Simulation summary

Calculations on triclinic SnTe₄Y₂ (space group #2) (P-1 order) with GGA-PBEsol yield a volume of 33 Å³/atom.
With GGA-PBEsol, we obtain for Fe8Ag (space group I4/mmm) (-3.6% biaxial strain in the (001) plane, other dimensions held) a density of states within about 0.2 eV of the Fermi level of 1.126 states/eV per atom, a spin polarisation near the Fermi level of 14.28 %, a largest spin moment on one atom of 2.187 μB and a mean in-plane stress, positive in tension of -15.49 GPa.
Calculations on orthorhombic AlGa₆PSb₆ (space group #44) with r2SCAN+D3(BJ)-ATM yield a volume of 27 Å³/atom.
Calculations on cubic lead selenide (space group #217) with r2SCAN+rVV10 yield an onset of strong absorption (10 per μm) of 2.425 eV, a reflectance at 589 nm of 21.36 %, a refractive index at 589 nm of 2.719, an extinction coefficient at 589 nm of 0.012, a refractive index at 193 nm of 0.606 and an extinction coefficient at 193 nm of 1.824. In experiments on PbSe (Fm-3m), the refractive index is 4.64 (at 826.6 nm).
Calculations on cubic Cl₆Cs₂InLi (space group #225) (on the lattice of Cs2LiFeCl6) with GW (G₀W₀@r2SCAN) yield a theoretical smallest direct gap of 5.678 eV.
Calculations on ZrTiCoSi2 (space group I-4m2) with PBEsol+SOC yield a theoretical band gap of 0.0 eV.
Calculations on rhombohedral Cu₆Ni (space group #148) with PET-OMat-S (machine-learned potential) (remark: without LO-TO splitting) yield a top optical phonon of 240 cm-1.
With MACE-MPA-0 (machine-learned potential), we obtain for rhombohedral BaN₂Zr (space group #166) (+1.6% biaxial strain in the (10-10) plane, other dimensions held) an energy relative to the unstrained cell of 7.735 meV/atom and a mean in-plane stress, positive in tension of 4.542 GPa.